Ti6TeS in Amm2, no. 38, 1/1 superlattice by r²SCAN -> mean nearest-neighbour (NN) distance of tellurium for a coordination number of 9 2.728 angstrom